- corundum-type Ga₂O₃, B_Ga center, neutral, B relaxed off-center, defect concentration 1 × 10²⁰ cm⁻³: HSE06 (partly with r2SCAN force constants) + T-matrix and Boltzmann transport (remark: the same calculation in r2SCAN missed its lab check; the change in the bonds probably reaches beyond the atoms calculated) lattice thermal conductivity at 300 K (perpendicular to c) 12.0 W/(m K), lattice thermal conductivity at 300 K (along c) 13.1 W/(m K)
- wurtzite AlN (space group P63mc), interstitial Zn, neutral, 1e20 defects/cm³, averaged over directions: PBEsol (partly with r2SCAN force constants) + T-matrix and Boltzmann transport (remark: the same calculation in r2SCAN missed its lab check) lattice thermal conductivity at 300 K (with only the defect's force-constant change, as if it had no mass) 150 W/(m K)
- GaP (gallium phosphide), Sb_P center, charge q = 0, n_def = 1×10²⁰ cm⁻³: HSE06 (partly with r2SCAN force constants) + T-matrix and Boltzmann transport (remark: the same calculation in r2SCAN missed its lab check) lattice thermal conductivity at 300 K (with only the defect's mass change) 48.2 W/(m K), lattice thermal conductivity at 300 K (with only the defect's force-constant change) 93.1 W/(m K)
- wurtzite GaN (space group P63mc), Pb on Ga's site, charge +1, no free-carrier scattering, averaged over directions: r2SCAN + T-matrix and Boltzmann transport (remark: this method missed its lab check on dopants that give free carriers; the defect's scattering is probably a little low) lattice thermal conductivity at 300 K (1e17 defects/cm³) 239 W/(m K), lattice thermal conductivity at 300 K (1e18 defects/cm³) 231 W/(m K), lattice thermal conductivity at 300 K (1e19 defects/cm³) 189 W/(m K), lattice thermal conductivity at 300 K (1e20 defects/cm³) 98.0 W/(m K), lattice thermal conductivity at 300 K (1e21 defects/cm³) 30.5 W/(m K)
- MgO (magnesium oxide), Au_Mg center, defect charge +1, spin moment 2 μB, concentration 1·10²⁰ cm⁻³, neglecting scattering by free electrons and holes: HSE06 (partly with r2SCAN force constants) + T-matrix and Boltzmann transport (remark: the same calculation in r2SCAN missed its lab check on dopants that give free carriers; leaves out scattering by the defect's spin or reorientation) lattice thermal conductivity at 300 K (with only the defect's mass change) 42.0 W/(m K)
- rutile SnO2 (space group P42/mnm), C on O's site, charge +4, C relaxed off the site, like an interstitial beside a vacancy, no free-carrier scattering, 1e20 defects/cm³, averaged over directions: HSE06 (partly with r2SCAN force constants) + T-matrix and Boltzmann transport (remark: the same calculation in r2SCAN missed its lab check on dopants that give free carriers; the defect's scattering is probably a little low; rough, as a distortion around the defect is nearly unstable) lattice thermal conductivity at 300 K (with only the defect's force-constant change) 18.9 W/(m K)
- ZnO (zinc oxide), P_Zn center, defects of charge +3, no scattering by free electrons or holes, mean over crystal directions: HSE06 (partly with r2SCAN force constants) + T-matrix and Boltzmann transport (remark: the same calculation in r2SCAN missed its lab check on dopants that give free carriers; the defect's scattering is probably a little low) lattice thermal conductivity at 300 K (1e17 defects/cm³) 54.0 W/(m K), lattice thermal conductivity at 300 K (1e18 defects/cm³) 52.5 W/(m K), lattice thermal conductivity at 300 K (1e19 defects/cm³) 43.6 W/(m K), lattice thermal conductivity at 300 K (1e20 defects/cm³) 23.9 W/(m K), lattice thermal conductivity at 300 K (1e21 defects/cm³) 9.10 W/(m K)
- 4H-SiC (space group P6₃mc, hexagonal), O_C center, 4H structure, h site of the C sublattice, defect charge +2, 1 × 10^20 defects per cm³, scattering by free carriers omitted, mean over directions: HSE06 (partly with r2SCAN force constants) + T-matrix and Boltzmann transport (remark: the same calculation in r2SCAN missed its lab check on dopants that give free carriers; the defect's scattering is probably a little low) lattice thermal conductivity at 300 K (free paths limited by boundaries to 20 nm) 27.7 W/(m K), lattice thermal conductivity at 300 K (free paths limited by boundaries to 100 nm) 64.2 W/(m K), lattice thermal conductivity at 300 K (free paths limited by boundaries to 1000 nm) 126 W/(m K)
- ZnInGaO₄ (zinc indium gallium oxide) (space group R3m, rhombohedral), P_Zn center, ordered structure, charge state +3, phonon-carrier scattering neglected, defect concentration 1×10²⁰ cm⁻³, directionally averaged: HSE06 (partly with r2SCAN force constants) + T-matrix and Boltzmann transport (remark: the same calculation in r2SCAN missed its lab check on dopants that give free carriers; the defect's scattering is probably a little low; the real, disordered material conducts heat much less well) lattice thermal conductivity at 300 K (free paths limited by boundaries to 20 nm) 4.35 W/(m K), lattice thermal conductivity at 300 K (free paths limited by boundaries to 100 nm) 6.80 W/(m K), lattice thermal conductivity at 300 K (free paths limited by boundaries to 1000 nm) 11.1 W/(m K)
- bixbyite In2O3 (space group Ia-3), Mo on In's site, C2-symmetric In site, charge +3, no free-carrier scattering: PBEsol (partly with r2SCAN force constants) + T-matrix and Boltzmann transport (remark: the same calculation in r2SCAN missed its lab check on dopants that give free carriers; the defect's scattering is probably a little low) lattice thermal conductivity at 300 K (1e17 defects/cm³) 12.8 W/(m K), lattice thermal conductivity at 300 K (1e18 defects/cm³) 12.8 W/(m K), lattice thermal conductivity at 300 K (1e19 defects/cm³) 12.4 W/(m K), lattice thermal conductivity at 300 K (1e20 defects/cm³) 10.3 W/(m K), lattice thermal conductivity at 300 K (1e21 defects/cm³) 5.90 W/(m K)
- GaAs (gallium arsenide), Cuᵢ center, q = +1, defect density 1×10²⁰ cm⁻³, without phonon-carrier scattering: HSE06 (partly with r2SCAN force constants) + T-matrix and Boltzmann transport (remark: the same calculation in r2SCAN missed its lab check on dopants that give free carriers; the defect's scattering is probably a little low; rough, as it relaxed to another structure than r2SCAN's; that move may be an artifact of one k-point) lattice thermal conductivity at 300 K (with only the defect's force-constant change, as if it had no mass) 30.1 W/(m K)
- zinc-blende AlP (space group F4̄3m, cubic): PBEsol (partly with r2SCAN force constants) + Boltzmann transport (3- and 4-phonon scattering) (remark: only informally compared with measurements) lattice thermal conductivity at 300 K (isotopically pure) 82.7 W/(m K)